* reaction Ir(C2H4)2(acac)* → Ir(C2H4)2* + acac* on Ir(211) precovered with 6.6 CH3 per nm², 1.82 nm² cell, acac: acetylacetonate: harmonic transition-state theory on RPBE//rev-vdW-DF2 (remark: the barrier may be far too high, as the path may not begin at the reactant's lowest pose; DFT didn't follow the whole path; may be too fast, as any rise to the separated fragments isn't counted; the reactant is unbound in this method, so this means little) log10 of the forward rate constant in s⁻¹ (200 °C) -27.4, log10 of the forward rate constant in s⁻¹ (300 °C) -20.8, log10 of the forward rate constant in s⁻¹ (400 °C) -16.1
* CH$_3$CH$_2$OH(ads) → CH$_3$CHOH(ads) + H(ads) on Mo(110) at a CO precoverage of 10.7 nm⁻², A = 1.12 nm²: harmonic transition-state theory on optB88-vdW//rev-vdW-DF2 (remark: the same calculation in rev-vdW-DF2 missed its lab check on clean surfaces' barriers) log10 of the forward rate constant in s⁻¹ (200 °C) -0.1, log10 of the forward rate constant in s⁻¹ (300 °C) 2.1, log10 of the forward rate constant in s⁻¹ (400 °C) 3.6, log10 of the reaction probability per collision from the gas (300 °C, if the layer doesn't block it) -12.6
* surface reaction (CH3)2NNH2_ads → N(CH3)2_ads + NH2_ads on Rh(111) with a Cl precoverage of 6.0 × 10¹⁴ atoms/cm², supercell area of 1.01 nm²: harmonic transition-state theory on RPBE//rev-vdW-DF2 (remark: the layer rearranges into a higher form than its reference, and a lower one may exist; may be too fast, as any rise to the separated fragments isn't counted) log10 of the forward rate constant in s⁻¹ (200 °C) 6.7, log10 of the forward rate constant in s⁻¹ (300 °C) 8.0, log10 of the forward rate constant in s⁻¹ (400 °C) 8.9
* reaction H2* → 2 H* on Al-terminated RuAl(100) precovered with 20.5 H per nm², A = 1.07 nm²: harmonic transition-state theory on RPBE//rev-vdW-DF2 log10 of the forward rate constant in s⁻¹ (200 °C) -0.4, log10 of the forward rate constant in s⁻¹ (300 °C) 1.8, log10 of the forward rate constant in s⁻¹ (400 °C) 3.3, log10 of the backward rate constant in s⁻¹ (300 °C, per site at unit coverages) 4.4, log10 of the reaction probability per collision from the gas (300 °C, if the layer doesn't block it) -11.6
* reaction Ru(hfac)2(CO)2* + O* → Ru(CF3C(O)CC(CF3)O)(hfac)(CO)2* + OH* on Ru(0001) precovered with 5.0 O per nm², 1.59 nm² cell, hfac: hexafluoroacetylacetonate: harmonic transition-state theory on RPBE//rev-vdW-DF2 (remark: may be too fast, as any rise to the separated fragments isn't counted) log10 of the forward rate constant in s⁻¹ (200 °C, per site at unit coverages) -6.3, log10 of the forward rate constant in s⁻¹ (300 °C, per site at unit coverages) -2.8, log10 of the forward rate constant in s⁻¹ (400 °C, per site at unit coverages) -0.4
* the reaction SiH3CH3* → SiH2CH3* + H* on Si-terminated tetragonal MoSi2(112) precovered with 2.4 (CH3)3CN per nm², 1.65 nm² cell: harmonic transition-state theory on rev-vdW-DF2 (remark: this method missed its lab check on clean surfaces' barriers) log10 of the forward rate constant in s⁻¹ (200 °C) -1.2, log10 of the forward rate constant in s⁻¹ (300 °C) 0.8, log10 of the forward rate constant in s⁻¹ (400 °C) 2.3, log10 of the backward rate constant in s⁻¹ (300 °C, per site at unit coverages) -2.5, log10 of the reaction probability per collision from the gas (300 °C, if the layer doesn't block it) -11.7
* reaction Ni(tmeda)Cl2* → Ni(tmeda)Cl* + Cl* on Al/Ni-terminated NiAl(110) precovered with 6.1 Cl per nm², 1.64 nm² cell, tmeda: tetramethylethylenediamine: harmonic transition-state theory on r2SCAN+rVV10//rev-vdW-DF2 (remark: the same calculation in rev-vdW-DF2 missed its lab check on clean surfaces' barriers; the barrier may be too high, as the path starts above the reactants' lowest state; the layer rearranges into a higher form than its reference, and a lower one may exist; the search may have missed a lower arrangement of the layer; no saddle was found on the path; may be too fast, as any rise to the separated fragments isn't counted; may be bound too weakly, as this method favours another spin) log10 of the forward rate constant in s⁻¹ (200 °C) 8.3, log10 of the forward rate constant in s⁻¹ (300 °C) 9.3, log10 of the forward rate constant in s⁻¹ (400 °C) 10.0